DFT results

| formula | symmetry | case | functional | remark | result | experiment |
|---|---|---|---|---|---|---|
| pyrite-type ZnSe2 | Pa-3 | free holes | r2SCAN + SOC | The undoped crystal's own electrons and holes change the coefficient by 10 μV/K or more up to 10¹⁸ per cm³ at 900 K, and the second set's often at heavier doping and lower temperature too. Those values hang on the gap, and on giving electrons and holes the same relaxation time. r2SCAN usually makes a gap too narrow. HSE06 gives these bands a gap of 1.64 eV | thermopower at 300 K for a doping level of 1e+18 cm⁻³ 539 μV K⁻¹; thermopower at 300 K for a doping level of 1e+19 cm⁻³ 343 μV K⁻¹; thermopower at 300 K for a doping level of 1e+20 cm⁻³ 159 μV K⁻¹; thermopower at 300 K for a doping level of 1e+21 cm⁻³ 43 μV K⁻¹ | - |
| MnSc2TiO6 | R3 | - | r2SCAN+U and HSE06 | - | elastic constant C15 3.5 GPa | - |
| AgHg2AlS4 | I-42m | holes | HSE06 + SOC | - | thermopower at 900 K for a doping level of 1e+18 cm⁻³ 808 μV K⁻¹; thermopower at 900 K for a doping level of 1e+19 cm⁻³ 610 μV K⁻¹; thermopower at 900 K for a doping level of 1e+20 cm⁻³ 412 μV K⁻¹; thermopower at 900 K for a doping level of 1e+21 cm⁻³ 213 μV K⁻¹ | - |
| tetragonal BaPdPtSb2 | I4/mmm | - | r2SCAN | - | phonon energy ħω below which 50% of the resistivity ρ(77 K) arises 8.9 meV | - |
| K2MnF4 | I4/mmm | - | r2SCAN+U and HSE06 | - | ε_inf 2.02; ionic dielectric constant 8.31; real part of the refractive index 1.42; refractive index anisotropy (Δn) 0.007; sub-bandgap reflectance 0.030; electronic contribution to the polarizability 6.97 Å³ per formula unit | size of the birefringence = 0.0042 (at 632.8 nm, 300 K) |
| Nb2SbO7F | Cmmm | holes | r2SCAN + SOC | - | thermopower at 300 K for a doping level of 1e+18 cm⁻³ 687 μV K⁻¹; thermopower at 300 K for a doping level of 1e+19 cm⁻³ 488 μV K⁻¹; thermopower at 300 K for a doping level of 1e+20 cm⁻³ 292 μV K⁻¹; thermopower at 300 K for a doping level of 1e+21 cm⁻³ 109 μV K⁻¹ | - |
| orthorhombic Fe4O5 | Cmcm | - | r2SCAN+U | - | Fe RMS displacement per axis at 298 K 0.072 Å; O RMS displacement per axis at 298 K 0.076 Å | - |
| tetragonal Lu2Ge2O7 | - | - | r2SCAN | without LO-TO splitting | top zone-centre optical mode 902 1/cm | - |
| NH4BePO4 | Pna21 | - | r2SCAN | without LO-TO splitting | top zone-centre optical mode 3416 1/cm | - |
| tetragonal CaIn | I4/mmm | - | r2SCAN | - | bulk resistivity at room temperature 25.0 μΩ-cm | - |
| LaTaON2 | Fmmm | - | HSE06 + SOC | - | conductivity-to-relaxation-time ratio (undoped, a direction, 900 K) 0.00027 ×10¹⁸ per Ω m s; intrinsic σ/τ along b at 900 K 0.0012 ×10¹⁸ per Ω m s; c-axis electrical conductivity per relaxation time σ/τ of the undoped material at 900 K 0.0014 ×10¹⁸ per Ω m s | - |
| Li6TeO6 | R-3 | - | HSE06 | - | ε_inf 2.83; real part of the refractive index 1.68; refractive index anisotropy (Δn) 0.006; sub-bandgap reflectance 0.065; electronic contribution to the polarizability 11.3 Å³ per formula unit | - |
| orthorhombic CsBe4(BO3)3 | Pnma | - | r2SCAN | - | Cs-projected mean phonon frequency 67 1/cm; Be-projected mean phonon frequency 685 1/cm; B-projected mean phonon frequency 927 1/cm; O-projected mean phonon frequency 553 1/cm | - |
| orthorhombic SmPS | Pnma | 600 K | r2SCAN | - | phonon frequency below which 50% of the heat is carried for a grain size of 100 nm 75 1/cm; phonon frequency below which 90% of the heat is carried for a grain size of 100 nm 157 1/cm | - |
| AlAs | - | - | r2SCAN | - | average second-order on-site IFC of Al atoms 161 N/m; average second-order on-site IFC of As atoms 177 N/m | - |
| tetragonal BaZrO3 | I4/mcm | free holes | r2SCAN + SOC | - | thermopower at 600 K for a doping level of 1e+18 cm⁻³ 819 μV K⁻¹; thermopower at 600 K for a doping level of 1e+19 cm⁻³ 621 μV K⁻¹; thermopower at 600 K for a doping level of 1e+20 cm⁻³ 423 μV K⁻¹; thermopower at 600 K for a doping level of 1e+21 cm⁻³ 227 μV K⁻¹ | - |
| hexagonal ZrPdAs | P-62m | - | r2SCAN | - | ΔHf -0.97 eV per atom | - |
| tetragonal MgInGaTe4 | I-4 | free holes | HSE06 + SOC | - | thermopower at 300 K for a doping level of 1e+18 cm⁻³ 485 μV K⁻¹; thermopower at 300 K for a doping level of 1e+19 cm⁻³ 290 μV K⁻¹; thermopower at 300 K for a doping level of 1e+20 cm⁻³ 119 μV K⁻¹; thermopower at 300 K for a doping level of 1e+21 cm⁻³ 36 μV K⁻¹ | - |
| CuZn3InS5 | P1 | electrons | r2SCAN + SOC | - | thermopower at 900 K for a doping level of 1e+18 cm⁻³ -429 μV K⁻¹; thermopower at 900 K for a doping level of 1e+19 cm⁻³ -238 μV K⁻¹; thermopower at 900 K for a doping level of 1e+20 cm⁻³ -89 μV K⁻¹ | - |
| BaAg2SiSe2S2 | C2 | - | r2SCAN+rVV10 and r2SCAN | - | elastic constant C44 22.8 GPa; elastic constant C55 13.2 GPa; elastic constant C66 22.4 GPa; elastic constant C15 1.4 GPa; elastic constant C25 -5.4 GPa; elastic constant C35 -1.7 GPa | - |
| orthorhombic GeSe2 | Ibam | conduction electrons | HSE06 + SOC | - | thermopower at 900 K for a doping level of 1e+18 cm⁻³ -542 μV K⁻¹; thermopower at 900 K for a doping level of 1e+19 cm⁻³ -346 μV K⁻¹; thermopower at 900 K for a doping level of 1e+20 cm⁻³ -166 μV K⁻¹ | - |
| monoclinic In2Se2S | C2/m | free holes | HSE06 + SOC | - | thermopower at 300 K for a doping level of 1e+18 cm⁻³ 655 μV K⁻¹; thermopower at 300 K for a doping level of 1e+19 cm⁻³ 457 μV K⁻¹; thermopower at 300 K for a doping level of 1e+20 cm⁻³ 261 μV K⁻¹; thermopower at 300 K for a doping level of 1e+21 cm⁻³ 79 μV K⁻¹ | - |
| cubic MgHg3Te4 | P-43m | conduction electrons | HSE06 + SOC | - | thermopower at 300 K for a doping level of 1e+18 cm⁻³ -136 μV K⁻¹; thermopower at 300 K for a doping level of 1e+19 cm⁻³ -45 μV K⁻¹ | - |
| tetragonal Al2SbAs | I-42d | - | r2SCAN+rVV10 | - | elastic compliance sum S11 + S12 at 0 K 9.91 1/TPa; S13 at 0 K -4.84 1/TPa; S33 at 0 K 14.8 1/TPa | - |